Ag₅In₂F₁₂ [C2/m, no. 12] / HSE / calculated least direct gap: 1.72 eV
Na6VBr6Cl2 [Fm-3m] / r²SCAN+U+rVV10 / calculated least direct gap: 3.23 eV